Compound  Space group  System  Theory  Remark  Result
SnGeN2  Ima2  Bi substituting for Sn, 1 in 8  r²SCAN  doubtful  total magnetization of the cell 0.408 Bohr magnetons; maximum atom-resolved spin moment 0.028 Bohr magnetons
CuInTe2  I-42d  Mn substituting for Cu, 1 in 10  PBEsol+SOC  doubtful: the moment doesn't fit the electron count, so bands are partly filled on this k-mesh  total magnetization of the cell 4.761 Bohr magnetons; maximum atom-resolved spin moment 4.089 Bohr magnetons; highest atom-resolved orbital moment m_L in absolute value 0.031 Bohr magnetons
elpasolite-type K2LiFeF6  Fm-3m  neutral K vacancy, 30-atom cell  HSE06  -  total magnetization of the cell 14 Bohr magnetons
MoNbTe₈V₂  Pmm2  neutral vacant vanadium site (site 2 of 2), 24-atom supercell  HSE06  doubtful  total magnetization of the cell 2.475 Bohr magnetons